{"compound": "Al3V", "space_group": "I4/mmm", "system": "aluminum atoms randomly occupying vanadium lattice sites, D0₂₂ structure, 6.2 defects per 100 lattice sites, i.e. 25% of the V sublattice", "method": "DFT-PBEsol", "minimum interatomic distance r_min for V-V pairs [Å]": 3.66, "minimum V–Al nearest-neighbor distance [Å]": 2.61, "minimum interatomic distance r_min for Al-Al pairs [Å]": 2.63}